Computed values

## NdOs2 [P6_3/mmc]
DFT (r2SCAN) results
Fermi speed: 3.26 10⁵ m/s

## HgCd2ZnSb4 [Pc]
hybrid DFT (HSE06) results
mean atomic volume: 28 Å³ per atom

## Ba3Be4Si4B4O21 [P2_1]
hybrid DFT (HSE06) results
calculated smallest valence-to-conduction band separation at the same k-point: 8.03 eV

## AlH2SICl2 [P2_1]
r2SCAN+rVV10 results
density: 2.60 g/cc
energy above the convex hull of competing phases: -10 meV per atom
cohesive energy per atom: 3.16 eV per atom